Simulation summary

crystal; symmetry; system; measured; functional; remark; result
Mg2PN3; Cmc21; -; -; DFT (r2SCAN); -; lattice thermal conductivity along the most conductive direction at 300 K (BTE, r2SCAN) 31.63 W/(m·K)
Bi1 Ca5 Si2; No. 140; -; -; r2SCAN, intrinsic part, bands filled at 300 K; without its moments; "r2SCAN spin Hall conductivity with spin polarization parallel to the spin current 31 ħ/e S/cm; intrinsic spin Hall conductivity calculated with r²SCAN 16 ħ/e S/cm"
Ge1 O6 Sr1 Te1; No. 149; -; -; Boltzmann equation in r2SCAN; -; "ratio of coherence conductivity κ_c to total lattice thermal conductivity κ_L at 300 K (BTE with the r2SCAN functional) 2.02 %; κ_L anisotropy (max/min) at 300 K from the r²SCAN phonon BTE 2.16; minimum over directions of the lattice thermal conductivity κ_l at 300 K from r2SCAN Boltzmann transport 5.68 W/(m·K); mean relative phonon linewidth at 300 K (BTE, r2SCAN) 1.07 %; average lattice thermal conductivity at 300 K (r2SCAN) 10.1 W/(m·K)"
pseudocubic Si3P4; No. 215; -; -; hybrid DFT (HSE06); -; "κ_lat (a axis, 300 K, HSE06 BTE) 38.56 W/(m·K); κ_lat along the b axis at 300 K from the phonon Boltzmann equation in HSE06 38.56 W/(m·K); BTE-predicted c-direction phonon thermal conductivity κ_ph at 300 K in HSE06 38.56 W/(m·K); phonon mean free path at 50% cumulative lattice thermal conductivity at 300 K (BTE, HSE06) 123.1 nm; average isotopically pure lattice thermal conductivity at 300 K (BTE, HSE06) 39.31 W/(m·K); 4ph share of the total scattering rate of heat-carrying phonons at 300 K (HSE06 phonon BTE) 4.1 %"
barium silicofluoride; No. 166; temperature: 300; -; hybrid DFT (HSE06); -; "κ_ph at 300 K along the most thermally conductive direction, from the BTE at the HSE06 level 2.80 W/(m·K); average isotopically pure lattice thermal conductivity at 300 K (BTE, HSE06) 2.17 W/(m·K); 4ph share of the total scattering rate of heat-carrying phonons at 300 K (HSE06 phonon BTE) 36.8 %; phonon mean free path at 50% cumulative lattice thermal conductivity at 300 K (BTE, HSE06) 5.8 nm; κ_lat (a axis, 300 K, HSE06 BTE) 1.84 W/(m·K); κ_lat along the b axis at 300 K from the phonon Boltzmann equation in HSE06 1.84 W/(m·K)"
ordered GaSb0.25As0.75; No. 215; -; GaSb0.25As0.75 (alloy, F-43m): band gap = 1.08 eV (film, 300 K, photoemission); r2SCAN+rVV10; -; computed min. direct gap 0.43 eV
ludwigite-type Cu2FeO2(BO3); -; -; -; r2SCAN+U; without scattering by spins; "BTE-calculated LTC along the a axis at 300 K using r2SCAN+U 8.45 W/(m·K); b-axis lattice thermal conductivity κ_l at T = 300 K from Boltzmann transport theory at the r²SCAN+U level 4.52 W/(m·K); κ_L along c at 300 K (r2SCAN+U, phonon BTE) 4.86 W/(m·K); lattice thermal conductivity along the most conductive direction at 300 K (BTE, r2SCAN+U) 9.32 W/(m·K); average lattice thermal conductivity of the isotopically pure crystal at 300 K (BTE, r2SCAN+U) 6.14 W/(m·K)"
Ca1 Pb1 Pd1; No. 189; -; -; DFT (r2SCAN); -; E_f -0.7 eV atom⁻¹
Al3 Pm1; No. 194; -; -; DFT (r2SCAN); -; "λ⟨ω²⟩ (r2SCAN) 215 meV²; ω_log (r2SCAN) 21.8 meV"
Cu1 Sb3 Sn2; No. 160; -; -; r2SCAN+rVV10; -; volume per atom 26 Å^3/atom
As2 Ru2 Sr1; No. 139; -; -; rev-vdW-DF2; -; volume per atom 20 Å^3/atom
Be2 Se3 Zn1; No. 9; -; -; hybrid DFT (HSE06); -; computed min. direct gap 3.83 eV